Zr₂Ti₆Ta (P3m1, no. 156); r2SCAN; mass density: 6.36 g/cc; cohesive energy of the solid: 5.21 eV atom⁻¹; DOS at the Fermi level: 0.90 per eV per atom
TlLaBr₆ (F222, no. 22); r2SCAN+rVV10; formation energy per atom: -1.3 eV atom⁻¹